Simulation summary

Crystal & Case & Functional & Remark & Result \\
\hline
dissociation of adsorbed CH$_{2}$CHCH into adsorbed CHCHCH and H on Rh(211) & - & r2SCAN+rVV10//rev-vdW-DF2 & not checked against measurements; the slab's lower magnetic state isn't used & energy change of the surface reaction, each species adsorbed on its own -0.38 eV \\
a-Al$_{2}$O$_{3}$ with an OH site density of 7.2 sites/nm² & reaction O-[C4H12NSi]* + Mo(NMe2)4 → O-Mo(NMe2)3* + [C4H12NSi]NMe2 (Mo(NMe2)4 = tetrakis(dimethylamido)molybdenum) at a full inhibitor layer of bis(dimethylamino)dimethylsilane (bound by SiMe2(NMe2)2 + H* → SiC4H12N* + C2H7N; 1.8 per nm²), 1.11 nm² periodic slab model & r2SCAN+rVV10 & an unconfirmed saddle; its electronic state is in doubt; one patch of a glass that a learned potential made; the slab has a lower form & TS bond length of the reacting Si–N pair 1.86 angstrom; TS bond length of the reacting Mo–O pair 2.33 angstrom; TS bond length of the reacting Si–O pair 2.24 angstrom; TS bond length of the reacting Mo–N pair 2.21 angstrom \\
dissociation step *CH$_{3}$CH → *CH$_{3}$ + *CH on the (211) facet of Ir & - & optB88-vdW//rev-vdW-DF2 & not checked against measurements & energy change of the surface reaction, each species adsorbed on its own -0.22 eV \\
bare Mo(110) & ordered monolayer of the thiol C6H6S (R-SH → RS* + ½ H2, R = phenyl), 3.58 molecules per nm², 1 per cell & r2SCAN+rVV10 on rev-vdW-DF2 geometries & not checked against measurements & average reaction energy per adsorbate (uncoated surface and gas as reference, negative = favourable) -3.01 eV; WF of the uncoated surface 4.76 eV \\
the reaction RuO(dmbd)* → Ru(dmbd)* + O* on Ru(10-15) & dmbd: 2,3-dimethylbutadiene & rev-vdW-DF2 & this method missed its lab check; the barrier may be too low, as DFT didn't follow the whole path & activation energy from the adsorbed reactant 0.43 eV \\
MoHCp2 adsorbed on Si-terminated Mo3Si(110) & - & r2SCAN+rVV10//rev-vdW-DF2 & the same calculation in rev-vdW-DF2 missed its lab check & E$_{form}$ (ref. Mo(s), CH$_{4}$(g), H$_{2}$(g)) 11.64 eV \\
clean β-Si$_{3}$N$_{4}$(0001) surface & C atom (in CH3; bonded to 3 H, and to Si of the surface) of reacted CH4 (split into CH3 (on Si) and H (on N)), adsorbate coverage of 0.67 per nm² & r2SCAN ΔSCF on r2SCAN+rVV10 geometries & its lab check passed, but had no case like this; the surface is metastable, as it has a lower form; other products may be lower & C 1s core-electron binding energy (CEBE) from the adsorbate-free substrate's vacuum level on a scale anchored to one measured line 289.08 eV \\
self-trapped holes (a peroxide at charge +2) in amorphous In-Ga oxide (In:Ga = 3:1) & on atoms within a few Å of an O site at the top of the valence band, originally bonded to In at 2.05 Å, In at 2.14 Å, In at 2.19 Å, Fermi level at the conduction band minimum, against the perfect film & HISS & a learned potential made the glass; not checked against measurements, and a related check on crystals missed; a single hole may be bound too weakly; one site in one model; a lower form of another sort isn't counted & E$_{form}$, charge state +1 2.33 eV \\
Al(C$_{2}$H$_{5}$)$_{3}$Cl + Ta(CH$_{3}$)$_{3}$Cl → Ta(C$_{2}$H$_{5}$)(CH$_{3}$)$_{3}$Cl + Al(C$_{2}$H$_{5}$)$_{2}$Cl reaction with all species adsorbed on Al-terminated Al$_{3}$Ta(110) & - & harmonic transition-state theory on optB88-vdW//rev-vdW-DF2 & the same calculation in rev-vdW-DF2 missed its lab check on barriers; the barrier may be too low, as DFT didn't follow the whole path; a much lower path may exist; an earlier saddle may be higher & lg(k$_{f}$/s⁻¹) at 200 °C, site-normalised, unit coverages -8.7; lg(k$_{f}$/s⁻¹) at 300 °C, site-normalised, unit coverages -5.1; lg(k$_{f}$/s⁻¹) at 400 °C, site-normalised, unit coverages -2.5; log₁₀(k_−1/s⁻¹), reverse step, per site with θ = 1 for each reacting adsorbate, T = 300 °C 1.4 \\
Ge(100)-(2×1) with 0.5 ML OH and 0.5 ML H (one of each on every dimer, OH all on one side of the row) & band of the skeletal bend at Mo bonded to Cl and three O (the higher in wavenumber of 2 such; one mode per cell) at the reacting site after the step O-H* + MoO2Cl2 → O-MoO2Cl* + HCl, slab model with a cell area of 1.3 nm² & PBEsol & not checked against measurements; the product may have lower forms & integrated IR absorption intensity per cell, polarised along the surface normal 1.1 km/mol \\
unsupported ($\bar{1}$11) nanosheet comprising 5 cationic layers of m-ZrO$_{2}$ (P21/c) & O → NH substitution, 4 per 44 Å² on each side & r2SCAN on r2SCAN+rVV10 geometries & not checked against measurements; sensitive to the arrangement of H & absolute vacuum-level difference between the two surfaces 0.00 eV \\
As_Ti in TiSi$_{2}$(131) (C54 phase, Si/Ti termination, site depth 0.6 Å) & axis convention a < b < c, As relaxes away from the substitutional site & BEEF-vdW on rescaled rev-vdW-DF2 geometries & the same calculation in rev-vdW-DF2 missed its lab check on pure metals; metastable, as the impurity lies lower away from the site & E$_{form}$(As_Ti) with respect to AsH$_{3}$(g) − 3/2 H$_{2}$(g) and solid Ti 1.42 eV; segregation energy ΔE$_{seg}$ referenced to a like site 4.6 Å beneath the surface (negative values favour this site) -1.98 eV \\